[WC] tetragonal BeZnSe2 (space group P-4m2) (remark: doubtful: it includes the strain energy of another functional's geometry): energy relative to the composition-weighted average of ZnSe and BeSe in their F-43m forms = 24.78 meV atom⁻¹